DFT results

- copper antimony ditelluride (Pnma, orthorhombic), temperature: 300, bands: hse06, carriers: holes, doping: 19: phonons at Γ and the response to a field (r²SCAN) static relative permittivity supplied to AMSET 35.0, effective energy of the polar optical phonons 13 meV
- orthorhombic perovskite scandium aluminate, temperature: 300, grain: 20: Boltzmann equation in the hybrid HSE06 HSE06-BTE ⟨κl⟩ at 300 K 10.90 W/m-K, HSE06-BTE phonon thermal conductivity at 300 K, minimised over all directions 10.14 W/m-K, anisotropy factor κ_lat(max)/κ_lat(min) at T = 300 K from the BTE with the HSE06 hybrid functional 1.16, avg. phonon linewidth/frequency (300 K, BTE, HSE06) 1.30 %, off-diagonal share of the lattice thermal conductivity at 300 K in an HSE06 BTE calculation 6.20 %, κl,avg (HSE06, T = 300 K, grain size 20 nm) 4.9 W/m-K
- WSiO₅ (C2/c, monoclinic): r²SCANh (remark: without LO-TO splitting) top zone-centre optical mode 1128 1/cm
- SrTa₂N₄ (P6₃, hexagonal): HSE06 atomic volume 17.4 Å^3/atom
- MgSc₇N₈ (Fm3̄m, cubic): r²SCAN magnetic moment per atom 0.00 μB/atom
- HfB2O5 (P4/nbm): harmonic phonons in HSE06 (as a correction to r²SCAN's) mean phonon wavenumber at the HSE06 level 585 1/cm, E_ZPE from HSE06 phonons 108.7 meV atom⁻¹, minimum phonon frequency over cell-doubling q-points from HSE06 (negative values denote imaginary frequencies) 46 1/cm, highest phonon frequency calculated with HSE06 1714 1/cm
- antimony telluroiodide (Pnma, orthorhombic), (102) facet: r²SCAN+D4 surface energy σ 0.21 J/m2
- PtSn₄ (Ccce, orthorhombic): r²SCAN B0 70 GPa
- germanium diselenide (I4₁/acd, tetragonal): HSE06+D3 calculated energy band gap 2.27 eV; vs expt.: GeSe2 (amorphous): optical gap = 2.2 eV (optical absorption)
- Ti₂V₃O₁₀ (Pmn2₁, orthorhombic): HSEsol, of the electrons alone, at long wavelengths refractive index (RI) 2.589, birefringence 0.075
- LuGa₃ (P6₃/mmc, hexagonal), (0001) facet: r²SCAN surface energy σ 1.14 J/m2
- ScHf₃N (Pmn2₁, orthorhombic), (021) facet: r²SCAN surface energy σ 1.89 J/m2